Simulation summary

TiVAl$_2$ intermetallic in I4/mmm, (100) surface plane, 9.6 Å film / PET-OMat-S (machine-learned potential) / γ$_{surf}$: 1.7 J/m^2
Pd$_6$AgZn$_2$ intermetallic in Fmmm, (010) surface plane, 10.9 Å film / SOGGA / DOS near E$_F$ (about ±0.2 eV): 0.531 states/eV per atom